* free-standing rs-ZnO(110) (bulk space group Fm-3m, thickness of 10 cation layers), 2×2 supercell, 3 HF adsorbed on each surface per 51 Å² cell: r²SCAN+rVV10 (remark: not checked against measurements) in-plane surface stress τ in the direction of the 6.02 Å cell vector (positive in tension) -1.52 N/m, in-plane surface stress normal to the 6.02 Å lattice vector (positive = tensile) -0.27 N/m, shear surface stress along the 6.02 Å cell edge (absolute value) 0.00 N/m